| Formula | Symmetry | Method | min. optical phonon freq. at Γ (imag. as negative) [1/cm] |
|---|---|---|---|
| ScTiInC | #187 | PET-OMat-S (machine-learned potential) | 56.10 |